Calculated properties

Within r2SCAN, Co3Fe3Si2 [P-4m2, no. 115] is found to have an average volume per atom of 10.8 Å³/atom. FeReP [P-62m, no. 189] (spin polarization neglected) was studied in r2SCAN, where its average volume per atom equals 11.7 Å³/atom. Within r2SCAN, SnMn2Ba2P4 [P-4m2, no. 115] is found to have an average volume per atom of 24.0 Å³/atom. Within PBE, NaPF6Ar [F-43m, no. 216] is found to have an average volume per atom of 17.1 Å³/atom. Within r2SCAN, Li4RhO4 [P42/mcm] is found to have an average volume per atom of 11.1 Å³/atom. Within r2SCAN, GaLaSb2 [C222_1, no. 20] is found to have an average volume per atom of 28.0 Å³/atom. Within r2SCAN, CrAgRbO4 [P31c, no. 159] is found to have an average volume per atom of 18.3 Å³/atom. VCrCoO7 [P1, no. 1] was studied in r2SCAN, where its average volume per atom equals 12.0 Å³/atom.